Compound; Space group; Theory; Result
Ba₂S₆ThTi; C2/m, #12; r²SCAN+rVV10; energy spacing of the two uppermost valence bands 0.27 eV
Br₆Fr₂HoLi; Fm-3m, #225; r²SCAN+rVV10; electron effective mass m* 1.40 m₀